1. SrRh2B2 (I4/mmm): r²SCAN current spin polarization P (majority minus minority) 0.00 %, minimum plasma frequency over all directions 1.78 eV, highest Drude plasma frequency along any direction 2.58 eV, ρλ product 49.2 10⁻¹⁶ Ω m², ρλ figure of merit along the optimum axis 42.4 10⁻¹⁶ Ω m², product of bulk resistivity and mean free path along the least favourable axis 72.5 10⁻¹⁶ Ω m²
2. MgCd4O5 (I-4): G₀W₀@r2SCAN calculated minimum direct gap minus fundamental gap from G0W0, excluding exciton binding 0.00 eV
3. rhombohedral Bi2GeTe4 (R-3m, rhombohedral): strained cells' levels (r2SCAN, without spin-orbit coupling) deformation potential constant E_1 for electrons 3.3 eV
4. cubic Na3OBr (Pm-3m, cubic): Boltzmann equation in r2SCAN relative coherence contribution to the lattice thermal conductivity at room temperature (BTE, r2SCAN) 11.41 %, highest-to-lowest directional ratio of lattice thermal conductivity κ_l at room temperature obtained by solving the BTE with r2SCAN force constants 1.00, κ_lat along the lowest-conductivity axis (T = 300 K, BTE, r²SCAN) 2.09 W m-1 K-1, mean ratio of phonon line width to phonon frequency at room temperature (DFT-BTE, r2SCAN) 5.54 %, directionally averaged lattice contribution to the thermal conductivity at room temperature (DFT, r2SCAN) 2.09 W m-1 K-1